First-principles data

DD-PBE0 on HSE06 geometries gives substitutional Ag on the Si site (AgSi) in 4H-SiC in P6_3mc, no. 186 (4H polytype, charge -1, spin 1, on the hexagonal site of Si, about C3v symmetry, nucleus: Si with 4 C at 1.84 to 1.90 Å, 1.84 Å from the atom with the most spin, mean of 6 alike) an atomic spin population (Voronoi partitioning) of 0.016 electrons. LC-ωPBE-D3(BJ)/SMD//B3LYP-D4 gives the aqueous cleavage of the Si-H bond of Si(GeH3)3-H (a cluster model of SiGe) by water (helped by H3PO4) (3 further explicit waters, etchant at 1 mol/L, direct path with no adduct) (remark: this method missed its lab check) a largest free energy barrier at 25 °C measured from the reactants or any preceding minimum of 142.7 kJ mol⁻¹ and a log10 of the per-bond transition state theory rate in s⁻¹ at 25 °C in 1 M etchant of -12.2. DFT-r2SCAN gives polar orthorhombic ZrO2 (space group Pca2_1) with 3.12% of the cations replaced by Ba and 3.12% by W (stress-free, one quasi-random Zr30BaWO64 cell, uniform polarization reversal with the polar and spacer layers swapping roles) (remark: not checked against measurements) an activation barrier for ferroelectric switching of 24.8 meV per formula unit, an E_reversed − E_initial (dopants fixed in place) of -0.9 meV per formula unit and a half of the polarisation reversal 2P_s along the c-axis of 46.4 μC cm⁻². DFT-PBEsol predicts that Zn diffusion in bulk hcp Ru (remark: the same calculation in r2SCAN missed its lab check) has a migration barrier of the Zn_Ru–V_Ru complex of 2.23 eV.